InGaZnO₄ (amorphous, low density, 5.24 g/cm³), O atom (bonded to 1 In, 1 Ga and 1 Zn at 1.85 to 2.11 Å), quenched structure 7, no defects by r2SCAN (remark: such values missed their lab check; a learned potential made the glass) → quadrupole coupling C_Q of ¹⁷O 5.17 MHz, field-gradient asymmetry η 0.33